{"compound": "diamond cubic Si", "space_group": "Fd-3m", "system": "B on Si's site next to interstitial C, charge 0, spin 1/2, about C2v symmetry, nucleus: Si with 1 B at 2.04 Å and 3 Si at 2.34 to 2.39 Å, 2.97 Å from the atom with the most spin, mean of 2 alike", "method": "DD-PBE0 on HSE06 geometries", "spin-up minus spin-down electron count in the atom's Voronoi cell [electrons]": 0.059}